| formula | space group | case | theory | remark | result |
|---|---|---|---|---|---|
| Pb₃SSe₂ | C2/c, no. 15 | - | DFT-LDA | - | bulk modulus 61 GPa |
| CsNaMoCl₆ | P312, no. 149 | -2.4% isotropic strain within the (0001) plane | MACE-MPA-0 (machine-learned potential) | - | energy relative to the unstrained cell 1.876 meV/atom; mean in-plane stress, positive in tension -0.380 GPa |
| Ga2AlB2N5 | Imm2 | - | r2SCAN+rVV10 | - | lattice constant a 2.888 Å; lattice constant b 14.43 Å; lattice constant c 4.201 Å; density 4.894 g/cm³; mean distance to the nearest neighbour 1.689 Å; shortest distance from Al to its first shell of neighbours 1.869 Å |
| Cd5ZnSTe5 | P3m1 | - | PET-OMat-S (machine-learned potential) | - | volume 33.4 Å³/atom |
| Mg4S2SeTe | R3m | - | r²SCAN | - | lowest optical phonon at the zone centre (negative if imaginary) 36.97 cm⁻¹ |
| RbTaO3 | Pm-3m | on the lattice of KTaO3 | GGA-PBEsol | - | theoretical band gap 2.05 eV |
| ordered In₀.₅Al₀.₅P | R3m, no. 160 | - | PET-OMat-S+D3(BJ) (machine-learned potential) | - | volume 22.8 Å³/atom |
| VTl₂F₄ | I4/mmm, no. 139 | +1.6% isotropic strain within the (001) plane | r²SCAN | - | largest spin moment on one atom 2.380 μB; energy relative to the unstrained cell 2.584 meV/atom; mean in-plane stress, positive in tension 1.581 GPa |
| Cd2Mg4SOTe4 | C2 | - | r²SCAN | doubtful | hole mass (harmonic mean over directions) 0.422 m_e |
| Sr₂MgAs₂ | Cmc2₁, no. 36 | - | r2SCAN+rVV10 | doubtful: it includes the strain energy of another functional's geometry | formation energy -1.28 eV/atom |
| YCsO₂ | P6₃/mmc, no. 194 | - | GGA-PBEsol | - | volume 20.2 Å³/atom |
| BaHSCl | P6₃mc, no. 186 | - | r²SCAN | - | density 3.238 g/cm³; mean distance to the nearest neighbour 2.242 Å; lattice constant a 5.222 Å; lattice constant c 8.940 Å; mean distance from the Ba site to its 6 nearest neighbours 3.204 Å |